Calculated properties

compound & space group & case & functional & remark & result \\
\hline
periclase (MgO) & - & Pt atom occupying a Mg lattice site, 1×10²⁰ cm⁻³ of defects in the +2 charge state, neglecting phonon-carrier scattering & PBEsol (partly with r²SCAN force constants) + T-matrix and Boltzmann transport & the same calculation in r2SCAN missed its lab check on dopants that give free carriers & mean phonon-defect scattering rate from the mass change alone (2 THz) 14 ns⁻¹; mean phonon-defect scattering rate from the mass change alone (3 THz) 600 ns⁻¹; mean phonon-defect scattering rate from the mass change alone (4 THz) 150 ns⁻¹; mean phonon-defect scattering rate from the mass change alone (6 THz) 44 ns⁻¹; mean phonon-defect scattering rate from the mass change alone (8 THz) 25 ns⁻¹; mean phonon-defect scattering rate from the mass change alone (12 THz) 20 ns⁻¹ \\
surface vacancy V_Cu on Al/Cu-terminated CuAl(20$\bar{1}$) (C2/m structure) & - & most favorable surface distortion found within the unreconstructed surface's cell, bulk β = 125° & RPBE & not checked against measurements; this form of the face wouldn't be stable in equilibrium & effective formation energy (against the bulk, stoichiometric crystal at 300 °C) 0.10 eV \\
the aqueous cleavage of the Ge-O bond of Ge(OH)3-OSiH3 (a cluster model of SiGe's oxide) by HF2⁻ & - & 3 further explicit waters, etchant at 1 mol/L, associative path & PBE0-D3(BJ)/SMD//B3LYP-D4 & this method missed its lab check; the change with temperature is unreliable & log10 of the Eyring rate per bond in s⁻¹ (80 °C, 1 mol/L of etchant) 5.7 \\
polar orthorhombic (Pca21) ZrO2 with Lu on 3.12% of the cation sites and Ta on 3.12% of the cation sites & - & stress-free, one quasi-random Zr30LuTaO64 cell, uniform polarization reversal with oxygen crossing the cation planes, through Pbcm & r²SCAN+rVV10 & not checked against measurements & switching barrier 131.1 meV per formula unit; energy of the reversed state relative to the start, with the dopants left in place 0.0 meV per formula unit; spontaneous polarization (half the charge switched along c) 66.6 μC/cm² \\
beta-Si$_{3}$N$_{4}$ & - & interstitial H atom paired with a P atom occupying a Si lattice site, charge -1, spin 1/2, about C1 symmetry, nucleus: N with 2 Si at 1.74 Å and 1 P at 1.76 Å, 1.76 Å from the atom with the most spin & DFT-HSE06 & this charge is never the stable one & net p spin on the atom (in its PAW sphere) 0.025 electrons \\
the reaction SiCl2F2* → SiCl2F* + F* on Si-terminated Mo3Si(110) & - & - & optB88-vdW//rev-vdW-DF2 & the same calculation in rev-vdW-DF2 missed its lab check; DFT didn't follow the whole path & activation barrier from the adsorbed reactant 0.36 eV; energy of the transition state relative to the gas-phase reactant -0.08 eV \\
the reaction HCOOH* + F* → HCOO* + HF* on W(110) & - & - & harmonic transition-state theory on r²SCAN+rVV10//rev-vdW-DF2 & the same calculation in rev-vdW-DF2 missed its lab check on barriers & log10 of the forward rate constant in s⁻¹ (200 °C, per site at unit coverages) 8.8; log10 of the forward rate constant in s⁻¹ (300 °C, per site at unit coverages) 9.8; log10 of the forward rate constant in s⁻¹ (400 °C, per site at unit coverages) 10.6 \\
t-ZrO$_{2}$ & - & Cr atom occupying a Zr lattice site & r²SCAN with HSE06 band edges & such peaks were too low in GaN; this method missed its lab check on levels & emission peak if radiative (electron capture at charge 0) 1.23 eV \\
clean (111) surface of copper & - & reaction Hf(NMe2)4 → C8H23HfN4* + H* (by C-H scission; Hf(NMe2)4 = tetrakis(dimethylamido)hafnium) at a full inhibitor layer of acetic acid (bound by AcOH → C2H3O2* + ½ H2; 6.7 per nm²), less one molecule per cell,, 1.48 nm² surface unit cell & r²SCAN+rVV10 & not checked against measurements & transition-state energy (relative to the separated reactants) 0.23 eV; activation barrier (from the adsorbed state) 1.12 eV \\
Cu diffusion along the (21-31) twin boundary in hcp Ru & - & - & DFT-PBEsol & the same calculation in r2SCAN missed its lab check & energy of the substitutional Cu above the most stable state of Cu there 0.00 eV; energy of the pair of substitutional Cu and a vacancy on Ru sites above the most stable state of Cu there 1.53 eV; energy of the Cu interstitial or interstitialcy above the most stable state of Cu there 1.16 eV \\
N_O in amorphous In-Ga oxide (In:Ga = 1:5) & - & O site, originally CN = 3 with r(O–Ga) = 1.83, 1.85 Å and r(O–In) = 2.13 Å & DFT-HSE06 & a learned potential made the glass; not checked against measurements, and a related check on crystals missed; the RPA puts such levels lower in energy; one site in one model & transition level below conduction band (+1/-1) 1.40 eV \\
Si$_{3}$Ge:Bi (P-4m2, [Bi] = 2.5×10²⁰ cm⁻³, 0.694% of Si sites) & - & ordered alloy, periodic array of neutral dopants, site beside 2 Si and 2 Ge, at the undoped r2SCAN lattice, site symmetry mm2, no spin-orbit coupling & LAK on r²SCAN geometries & the same calculation in HSE06 missed its lab check; another form is close in energy, and other methods may prefer it; the sampled k-points may miss some valleys & Fermi level above the valence band edge 1.134 eV; optical effective mass of the electrons 0.462 m_e; unscreened plasma energy 0.866 eV \\
a free-standing (001) film of 2 cation layers cut from polar orthorhombic (Pca21) Hf0.5Zr0.5O2 & - & polar axis c, Hf and Zr in alternate planes, with 2 × (O replaced by 2 F) on each face per 26 Å² cell, faces named by its polarization as cut & r²SCAN+rVV10 & not checked against measurements; the film left that phase as it relaxed, and what it became depends on the search & change from the bulk in the spacing between cation layers 1 and 2 (counted from the polarization's positive face) 11.2 % \\
4H-SiC & P6$_{3}$mc & Ag atom occupying a Si lattice site, most stable configuration of each charge state & DFT-HSE06 & the spin is unsure; not checked against measurements & transition level above valence band (0/-1) 1.48 eV; pressure coefficient of the transition level's height above the valence band (0/-1) 3 meV/GPa; pressure coefficient of the transition level's depth below the conduction band (0/-1) 0 meV/GPa \\
clean (0001) surface of cobalt & - & reaction Ti(NMe2)4 → C8H23N4Ti* + H* (by C-H scission; Ti(NMe2)4 = tetrakis(dimethylamido)titanium), lateral cell area 0.84 nm², under 10 Pa of gas & transition-state theory on optB88-vdW//r²SCAN+rVV10 & r2SCAN+rVV10 missed its lab check on sticking probabilities; assumes that the H is carried off; crowded by its periodic images; with estimated vibrations & log10 of the net rate per site in s⁻¹, ignoring competing reactions (150 °C) 4.2; log10 of the net rate per site in s⁻¹, ignoring competing reactions (250 °C) 4.2; log10 of the net rate per site in s⁻¹, ignoring competing reactions (350 °C) 4.1; log10 of the net rate per site in s⁻¹, ignoring competing reactions (450 °C) 3.9 \\
isolated system of one neutral iron atom and one neutral germanium atom & - & in the lowest electronic state located & scalar-relativistic r²SCAN & - & highest occupied orbital energy (0.6 Å apart) -5.64 eV; highest occupied orbital energy (0.7 Å apart) -5.07 eV; highest occupied orbital energy (0.8 Å apart) -4.95 eV; highest occupied orbital energy (0.9 Å apart) -4.71 eV; highest occupied orbital energy (1 Å apart) -4.16 eV; highest occupied orbital energy (1.1 Å apart) -3.95 eV \\
Ruddlesden-Popper Ca3Zr2O7 & - & stress-free & DFT (LDA) & not checked against measurements & energy relative to 2 perovskite CaZrO3 + 1 rock-salt CaO 273.2 meV per formula unit \\
reaction Rh(CH2CHCHCH2)Cp(g) + 18 N2O(g) → Rh(s) + 9 CO2(g) + 11/2 H2(g) + 18 N2(g) & - & - & optB88-vdW//rev-vdW-DF2 & this method missed its lab check, putting depositions too far uphill & electronic reaction energy -43.50 eV; reaction free energy with each gas at 1 bar (200 °C) -54.18 eV; reaction free energy with each gas at 1 bar (300 °C) -56.05 eV; reaction free energy with each gas at 1 bar (400 °C) -57.97 eV \\
third transition state in the aqueous cleavage of the Si-Si bond of SiH(OH)-Si on an edge of a ten-atom cage cut from silicon and capped with H, as on a (100) face (a cluster model of silicon) by HF2⁻ & - & 3 further explicit waters, etchant at 1 mol/L, associative path; at this point: H transfer & B3LYP-D4/C-PCM & - & Si-Si distance (bond to the leaving group) 4.164 Å; magnitude of the imaginary frequency 932 cm-1 \\
gaseous Ru(allyl)(CO) & - & name: (allyl)(carbonyl)ruthenium & ωB97M-V without VV10//ωB97X-D3(BJ) & not checked against measurements & mean static electronic polarizability 13.2 Å³ \\
a-Ga$_{2}$O$_{3}$ & - & O atom (bonded to 3 Ga at 1.86 to 1.95 Å) (the 2nd highest in coupling of 3 such), defect-free, melt-quenched sample 1 & DFT-r2SCAN & such values missed their lab check; a learned potential made the glass & quadrupole coupling C_Q of ¹⁷O 5.82 MHz; field-gradient asymmetry η 0.73 \\
low-density amorphous InGaZnO$_{4}$ (5.24 g/cm³) & - & Ga atom (bonded to 4 O at 1.81 to 1.87 Å) (the higher in coupling of 2 such), defect-free, melt-quenched sample 5 & HSE06 on r²SCAN geometries & such values missed their lab check; a learned potential made the glass & quadrupole coupling C_Q of ⁷¹Ga 15.5 MHz \\
fluorinated m-HfO$_{2}$($\bar{1}$11), F areal density 18.3 × 10¹⁴ cm⁻² & - & ligand transfer F* + AlCl(CH3)2 → CH3* + AlFCl(CH3), which hands CH3 to a top Hf atom (originally bonded to 5 F and 3 O; already with 1 CH3 in place of as many F), surface unit cell of 1.31 nm² & transition-state theory on HSE06-D3(BJ)//r²SCAN+rVV10 & r2SCAN+rVV10 missed its lab check on barriers; a higher saddle may lie on the way; a lower path may exist; a surface atom is also pulled from its site; the barrier may be largely the molecule's release from another site; the products lie above the transition state; the starting surface has a lower form; the surface is metastable, as it has a lower form & log10 of the rate of crossing the barrier in s⁻¹ (from the gas at 1 Torr, per free site, 350 °C) 0.8; log10 of the rate constant of crossing the barrier in s⁻¹ (from the adsorbed state, 150 °C) -3.8; log10 of the rate constant of crossing the barrier in s⁻¹ (from the adsorbed state, 250 °C) -0.7; log10 of the rate constant of crossing the barrier in s⁻¹ (from the adsorbed state, 350 °C) 1.4 \\
amorphous oxide with a metal composition of In:Ga:Zn = 2:1:2 & - & Ga atom (neighbours O at 1.83, 1.84 and 1.86 Å; nearest metal In at 3.04 Å; 1.63 Å from the defect) with the most spin in its sphere at an O vacancy (charge +1; the missing O was bonded to 2 Ga and 1 Zn; nearest metals Ga at 1.6 Å, Ga at 1.9 Å, Zn at 2.1 Å, Zn at 3.0 Å and In at 3.2 Å) & DFT-r2SCAN & a learned potential made the glass; this form is never the stable one in HSE06 & net s spin on the atom (in its PAW sphere) 0.051 electrons; net p spin on the atom (in its PAW sphere) 0.075 electrons; net d spin on the atom (in its PAW sphere) 0.012 electrons \\